First-principles data

Task: estimate the rev-vdW-DF2 + harmonic transition-state theory result for penetration of atomic carbon into the aluminum-terminated (100) surface of NiAl (1.5 C atoms per nm², from the lowest-energy adsorption site to the lowest-energy subsurface site at depth ≤ 2.15 Å) (remark: not checked against measurements; the saddle leads to a state with a displaced host atom).
Answer: log₁₀[k(200 °C)/s⁻¹] -8.6, log₁₀[k(300 °C)/s⁻¹] -4.8 and log₁₀[k(400 °C)/s⁻¹] -2.0